DFT results

diffusion of the Al vacancy along the coincidence interface of Al-terminated θ-CuAl2(001) with Ta-terminated WC-type TaN(0001), 3:15 coincidence cell, rotation angle 15°, TaN strained by 0.1% and -3.7% by PBEsol (remark: the same calculation in r2SCAN missed its lab check; an idealized interface) => ΔE_seg (reference: same defect in bulk CuAl2, negative = segregation favored) -0.92 eV
shorted metal-ferroelectric-metal structure of Pca2_1 Hf0.5Zr0.5O2(111) with Ru(0001) as top and bottom electrodes, 6 cation planes thick, ordered alloy, hcp Ru strained to fit the film, single domain, polarization counted from cubic fluorite, with Ga in place of all the outermost cations and 1/2 O removed for each outermost cation at its top interface, at the bottom electrode by r2SCAN+rVV10 (remark: this method missed its lab check; an interface reacted; includes any change in the interface's bonding) => Φ_n(P away from electrode) − Φ_n(P toward electrode) -0.17 eV, effective charge-screening length l_eff -0.022 Å
nickel adatom defect on an unsupported buckled honeycomb arsenic monolayer by r2SCAN+rVV10 (remark: depends on the cell's size; such values missed their lab check) => (1+/0) level relative to the valence band maximum -0.09 eV, (1+/0) level's depth below the conduction band minimum 2.01 eV, (+1/0) charge transition level relative to the vacuum level -5.76 eV
V_O near the a-ZrO2/a-SiO2 interface, distance to interface 2 = 5.7 Å, in a-ZrO2, Zr coordination number 3 by HSE06 (remark: one site in one model; the glass itself may hold the carrier; this method missed its lab check) => vertical CTL (0 → -1) referenced to the VBM of a-ZrO2 5.32 eV, reorganisation energy released in charge state -1 after vertical charge transition from 0 0.66 eV, vertical CTL (-1 → 0) referenced to the VBM of a-ZrO2 3.86 eV, reorganisation energy released in charge state 0 after vertical charge transition from -1 0.80 eV, configuration coordinate displacement ΔQ for the 0/-1 transition 2.2 amu^½ Å
Bi_2 on clean Ge(100)-p(2×2) with buckled dimers, lowest-energy structure found, unreacted with the surface by PBEsol (remark: the same calculation in r2SCAN+rVV10 missed its lab check) => binding energy per atom relative to free atoms (positive = bound) 3.26 eV
the reaction Si2H6* → 2 SiH3* on Si-terminated CoSi2(111) precovered with 1.3 iPr-amd per nm², 1.49 nm² cell, iPr-amd: N,N'-diisopropylacetamidinate by r2SCAN+rVV10//rev-vdW-DF2 (remark: the same calculation in rev-vdW-DF2 missed its lab check on clean surfaces' barriers; the clean surface's cell may differ in width) => transition-state energy relative to that on the clean surface, both referenced to the gas phase 0.23 eV
clean Y2O3(111) surface of the bixbyite phase, reaction Y* + 3 CH3SH(g) → Y vacancy holding 3 H + Y(SCH3)3(g) at a top Y atom (originally bonded to 5 O), 1.94 nm^2 surface supercell by HSE06-D3(BJ)//r2SCAN+rVV10 (remark: r2SCAN+rVV10 missed its lab check on which materials etch) => overall reaction energy, normalized per atom removed 2.37 eV
O-covered Ta(110) at a coverage of 13.0 O atoms/nm², starting from the clean surface, 0.92 nm^2 surface supercell by r2SCAN+rVV10 (remark: from a provisional projection) => initial-state average ICOHP of the back bonds to Ta left unbroken, for surface Ta that gains 2 added O neighbours -2.38 eV, average back-bond ICOHP to Ta after surface modification (unbroken bonds, surface Ta with 2 added O) -1.90 eV
the aqueous cleavage of the B-O bond of B(OH)2-OSi(OH)3 (a cluster model of borosilicate glass) by H3PO4, 4 further explicit waters, etchant at 1 mol/L, associative path by ωB97M-V/SMD//B3LYP-D4 (remark: this method missed its lab check) => product complex (PC) electronic energy relative to infinitely separated reactants -36.9 kJ mol⁻¹
one Ne atom on a free-standing trigonal prismatic (1H) WSe2 monolayer with one top-plane Se atom removed, at the physisorption minimum on the top side by HSE06-D3(BJ) on r2SCAN+rVV10 geometries => calculated HOMO–LUMO gap at the Γ point in a periodic sheet of 80 atoms 1.74 eV
gas-phase reaction MoOF4 + Si(OCH3)(OSiH3)3 → Mo(OSi(OSiH3)3)(CH3O)F4, second reactant: a molecular model of a methoxy group; surface modeled: silica by transition-state theory with Eckart tunneling on r2SCAN-D4//ωB97X-D3(BJ) (ωB97X-V for some structures) (remark: not checked against measurements) => decadic logarithm of the reaction rate constant in cm³ per molecule per second at 100 °C in the high-pressure limit -22.3, decadic logarithm of the reaction rate constant in cm³ per molecule per second at 200 °C in the high-pressure limit -21.2, decadic logarithm of the reaction rate constant in cm³ per molecule per second at 300 °C in the high-pressure limit -20.4, decadic logarithm of the reaction rate constant in cm³ per molecule per second at 400 °C in the high-pressure limit -19.8
(NH2 + H)/Si(100)-(2×1) with one pair on every dimer and all pairs oriented alike along the row, band of the Si-N stretch of NH2 bonded to Si (4 modes per cell) at the reacting site before the step N-H* + HfCl4 → N-HfCl3* + HCl, supercell cross-section 1.2 nm² by rev-vdW-DF2 (remark: not checked against measurements) => IR intensity per cell with the field normal to the surface 38 km/mol
Al on Si's site near the interface of pseudomorphic Si0.75Ge0.25 on Si(001), 2.0 Å into the Si from interface 1, at a site bonded to 4 Si by TASK (remark: one site in one model; shallow levels aren't counted) => stable charge state across the Si0.75Ge0.25 band gap -1 e
MgZnO2:Ga (space group Pmc2₁) with Ga substituting 6.25% of Zn, [Ga_Zn] = 1.3×10²¹ cm⁻³, ordered alloy, periodically repeated neutral dopants, lattice constants fixed at the undoped r2SCAN values, no SOC by TASK on r2SCAN geometries (remark: the same calculation in HSE06 missed its lab check) => ΔE_BM (pristine host, rigid-band model, equal electron density) 1.032 eV, rigid-band electron optical effective mass of the undoped host at equal carrier density 0.515 m₀, unscreened intraband plasma energy ħω_p of the dopant-free host with the Fermi level rigidly shifted to the same electron density 1.88 eV
Si2CN4 (space group Aea2), H on N's site, on the 8b site with 1 C neighbours at a mean 1.21 Å by r²SCAN => net atomic charge of H from Bader analysis, defect charge state -3 -0.72 e
anatase TiO2 with 1 Dy for Ti and 1 F for O in 16 formula units, lowest arrangement found, stress-free, space group Pm by r2SCAN+rVV10 (remark: not checked against measurements; functionals give different space groups) => average bond length at the Ti sites 1.942 Å, minimum first-shell bond length R_min of Ti 1.846 Å, effective co-ordination number of titanium 5.8, Δr_max(Ti) from the ideal site 0.19 Å, average bond length at the Dy sites 2.194 Å, minimum first-shell bond length R_min of Dy 2.114 Å